## H solute at the Σ13(431)[-111] symmetric tilt grain boundary of fcc Cu, interstitial solute, areal density 1.02 nm⁻²
r²SCAN results
minimum H-Cu distance: 1.73 Å
Bader charge of the H solute: -0.27 e
dilation normal to the GB plane relative to the clean GB: 0.03 Å